1. transition state of the gas-phase protolysis Cu(dmap)2 + (CH3)2NNH2 → Cu(CH3N(CH3)NH)(dmap) + Hdmap, doublet path; Hdmap: 1-dimethylamino-2-propanol, dmap: 1-dimethylamino-2-propoxide: ωB97X-D3(BJ) r(Cu–N) for the bond being broken 2.08 angstrom, Mayer bond order of the scissile copper–nitrogen bond 0.57, r(H–N) for the bond being broken 1.21 angstrom, Mayer bond order of the scissile hydrogen–nitrogen bond 0.56, length of the forming Cu–N bond 2.02 angstrom, BO_Mayer(Cu–N) of the forming bond 0.60